DFT results

(0001) face of bare titanium, ordered monolayer of the carboxylic acid C7H6O2 (R-COOH → RCOO* + ½ H2, R = phenyl), Γ = 3.37 molecules nm⁻², 1/cell; BEEF-vdW on rev-vdW-DF2 geometries (remark: not checked against measurements; r2SCAN+rVV10's magnetism here may be an artefact; a carboxylate has bent over, and binds through its carbon too; without spin, though the layer may be magnetic); reaction energy per molecule (from the uncoated surface and the gas, negative if favourable) -4.63 eV
otherwise H-passivated Si(001)-2×1 surface, reaction GeH3Cl(g) → GeH3* + Cl* (dissociative adsorption) at neighbouring atoms of two dimers in one row (bare Si and bare Si), in-plane supercell area 2.36 nm²; transition-state theory on r2SCAN+rVV10 (remark: this method missed its lab check on barriers); log10 of the rate constant of crossing the barrier in s⁻¹ (from the adsorbed state, 800 °C) 11.8; log10 of the rate constant of crossing the barrier in s⁻¹ (from the adsorbed state, 1000 °C) 11.9
rhodium monosilicide (RhSi) (Pnma, #62), Au impurity, rich limits from the elemental reference phases or the onset of spontaneous vacancy formation, neglecting secondary compound phases; PBEsol on r2SCAN geometries (remark: the same calculation in r2SCAN missed its lab check; this route is in doubt); equilibrium activation energy of diffusion by Rh vacancies, from its most stable site (Rh-rich) 5.71 eV; equilibrium activation energy of diffusion by Rh vacancies, from its most stable site (Si-rich) 3.84 eV
α-cristobalite SiO2(101) slab terminated by 2.4 Me3SiO and 2.4 OH groups per nm² of surface, B atom (bonded to 3 H, and to O of the surface) of intact adsorbed BH3, 0.61 nm⁻² coverage; PBEsol ΔSCF on r2SCAN+rVV10 geometries (remark: not checked against measurements; one of several forms of this termination; at best metastable, as a reacted form is lower); core-level B 1s binding-energy shift (relative to B bonded to 3 H in gaseous BH3) -4.02 eV
O dangling bond (backed by one Si) with added CH3 near the interface of SiO2 on Si(001) (model 2), in the amorphous SiO2, 3.8 Å away from interface 2; r2SCAN meta-GGA (remark: one site in one model; this method missed its lab check); C-H bond length (charge state 0) 1.076 Å; harmonic C-H stretch wavenumber (charge state 0) 3251 cm-1; anharmonic C-H stretch wavenumber (charge state 0) 3144 cm-1; harmonic C-D stretch wavenumber (charge state 0) 2387 cm-1; anharmonic C-D stretch wavenumber (charge state 0) 2329 cm-1
a single Mn adatom on Ag(111) under 1.5% of biaxial compression; r2SCAN+rVV10 (remark: not checked against measurements); hopping diffusion barrier in the easiest direction 0.044 eV
corundum (aluminum(III) oxide), F at the O position complexed with C at the Al position, q = +3, S = 1/2, approximately C1 symmetry; DD-PBE0 on HSE06 geometries; net spin on all the Al atoms -0.02 electrons; net spin on all the C atoms 0.00 electrons; net spin on all the F atoms 0.00 electrons; net spin on all the O atoms 1.02 electrons
titanium(IV) carbide (TiC) (Fm-3m, #225), Cl(i) migration, ground state Cl on a C site with the C atom pushed out, 1 bar each of HCl and H2, dilute limit, no compound formation; r2SCAN+rVV10 + harmonic transition-state theory on rescaled r2SCAN geometries and vibrations (remark: not checked against measurements; the lowest interstitial has a host atom off its site, which may take a high barrier to reach; the small cell strains the saddle, raising its energy; a lower path may have been missed); log10 of the permeability in atoms/(m s) (100 °C) -126.7; log10 of the permeability in atoms/(m s) (400 °C) -62.0; log10 of the permeability in atoms/(m s) (800 °C) -31.9
monoclinic ZrO2 (P21/c), N on O's site next to Sr on Zr's site, in its lowest form at each charge; HSE06 hybrid DFT (remark: not checked against measurements); relaxation volume (charge +2, Fermi level at the valence band top) 15.6 Å³; relaxation volume (charge +2, Fermi level at the conduction band bottom) 14.4 Å³
the reaction AlH2(Cp)* → AlH2* + (Cp)* on Al/Cu-terminated η2-CuAl(001) (axes b < c < a); rev-vdW-DF2 (remark: this method missed its lab check; the saddle has no imaginary mode on a rigid slab); activation barrier from the adsorbed reactant 0.50 eV; energy of the transition state relative to the gas-phase reactant -1.65 eV
amorphous Ga-Zn oxide (Ga:Zn = 5:1), O atom (bonded to 2 Ga and 1 Zn; 3.16 Å from the defect) at an O vacancy holding one H (charge +1; as H on metal; the missing O was bonded to 3 Ga; nearest metals Ga at 1.8 Å, Ga at 2.1 Å, Ga at 2.9 Å, Ga at 3.1 Å and Ga at 3.7 Å); r2SCAN meta-GGA (remark: such values missed their lab check; a learned potential made the glass; includes a lasting rearrangement of the glass); quadrupole coupling C_Q of ¹⁷O 5.28 MHz; field-gradient asymmetry η 0.50
Ta4N5 (I4/m, #87), Rh(i) migration; PBEsol on r2SCAN geometries (remark: not checked against measurements); migration barrier (along [001]) 4.67 eV; upper bound on the migration barrier (in all three dimensions) 4.69 eV; solution energy at the highest saddle (against bulk Rh) 7.61 eV
Ti(CH3)Cp2 adsorbed on Si/Ti-terminated Ti5Si3(0001); r2SCAN+rVV10//rev-vdW-DF2 (remark: the same calculation in rev-vdW-DF2 missed its lab check; run without spin, with rev-vdW-DF2's change with spin added; the program warned about an electronic state; an adsorbate's ring lies on the surface, and has nearly left its metal; some starts fell apart, so it may be short-lived); formation energy (against Ti(s), CH4(g) and H2(g)) 8.51 eV
rhombohedral lanthanum aluminium oxide (R-3c, #167), Al-site vacancy complexed with N at the O position, lowest-energy structure taken separately for each charge; DD-r2SCAN (remark: rough, as the host's stress is far from linear; the pair may not be bound; the supercell may bias an open shell's anisotropy; not checked against measurements); slope of the formation energy with tensile biaxial strain in the (001) plane (charge -3, Fermi level at the valence band top) -240 meV/%; slope of the formation energy with tensile strain under uniaxial stress along [100] (charge -3, Fermi level at the valence band top, minimum over orientations) -68 meV/%; slope of the formation energy with tensile strain under uniaxial stress along [100] (charge -3, Fermi level at the valence band top, maximum over orientations) -40 meV/%
bulk GaP (F-43m) in which Ge substitutes for 6.25% of the P (N_Ge = 1.5×10²¹ cm⁻³), without spin-orbit coupling, periodic arrangement of neutral dopant atoms, undoped bulk r2SCAN cell dimensions; LAK on r2SCAN geometries (remark: not checked against measurements); energy of the conduction valley at L relative to the band edge (undoped host) 0.234 eV; change on doping in the energy of the conduction valley at L relative to the band edge -0.002 eV; energy of the conduction valley at Γ relative to the band edge (undoped host) 0.657 eV; change on doping in the energy of the conduction valley at Γ relative to the band edge 0.062 eV
SiMe3Cl adsorbed on bare tetragonal W2N(001), of the β-Mo2N type, coverage 0.68 per nm², reacted: split into SiCH3 (on W), 2 × CH3 (on W) and Cl (on W), 2 Si-C and 1 Si-Cl bonds opened; vdW-DF2 (remark: the same calculation in r2SCAN+rVV10 missed its lab check; the surface is metastable, as it has a lower form; other products may be lower); reactive adsorption energy from the gas (negative if exothermic) -2.28 eV